{"compound": "⅓ CN + ⅓ NC + ⅓ P on the C face of 3C-SiC(111) at +2% strain", "method": "VASP (PBE)", "remark": "counted from the hydrogen-terminated face", "change in surface stress (Δf) [N/m]": -5.42}